SevenNet-0 (machine-learned potential) gives scandium bismuth aluminum oxide (ScBiAl2O6) [I-42m, tetragonal] (at a pressure of 5 GPa) a volume of 10.0 Å³/atom.